Computed values

formula; space group; theory; λ_ep (r2SCAN)
TiZn2In; P4/mmm, #123; linear response in r²SCAN; 0.20